{"formula": "bixbyite In2O3", "sg": "Ia-3", "case": "Mg on In's site next to Zr on In's site, charge +1, spin 1/2, on the In site with 6 O at a mean 2.18 Å and the In site with 6 O at a mean 2.19 Å, about C1 symmetry, nucleus: In with 6 O at 2.12 to 2.32 Å, 4.82 Å from the atom with the most spin", "xc": "HSE", "quadrupole coupling eQVzz/h of ¹¹⁵In [MHz]": -93.3, "field-gradient asymmetry η": 0.76, "net spin on the atom (in its Voronoi cell) [electrons]": 0.000, "net s spin on the atom (in its PAW sphere) [electrons]": -0.002, "net p spin on the atom (in its PAW sphere) [electrons]": -0.001, "net d spin on the atom (in its PAW sphere) [electrons]": 0.002}